{"compound": "SrZnIrO5", "space_group": "No. 15", "method": "r²SCAN", "electron density of states mass [m_e]": 2.3, "effective density of conduction states at 300 K [per cm³]": 9e+19, "distance to the next conduction band of its spin [eV]": 0.02, "hole mass [m_e]": 3.7, "hole density of states mass [m_e]": 8.0, "effective density of valence states at 300 K [per cm³]": 5.7e+20}